Calculated properties

[r²SCAN+rVV10] (100) LiAgO2 surface (I4_122, no. 98): surface energy σ = 1.29 J/m2
[r²SCAN+rVV10] (110) Rb2Cd2O3 surface (C2/m, no. 12): surface energy σ = 0.60 J/m2
[r²SCAN+rVV10] BiCuSe2 (P63mc), (10-10) surface: surface energy σ = 0.45 J/m2
[r²SCAN+rVV10] (221) ThRh3B surface (Pm-3m, no. 221): surface energy σ = 2.37 J/m2